| compound | space group | case | functional | remark | quadrupole coupling eQVzz/h of ¹¹⁵In [MHz] | field-gradient asymmetry η |
|---|---|---|---|---|---|---|
| bixbyite In2O3 | Ia-3 | Hf on In's site next to interstitial F, charge +1, spin 1/2, on the In site with 6 O at a mean 2.19 Å, about C1 symmetry, nucleus: In with 6 O at 2.11 to 2.34 Å, 2.34 Å from the atom with the most spin | DFT-HSE06 | a lower, rearranged state exists; the sign means little, as η is near 1 | 142 | 0.90 |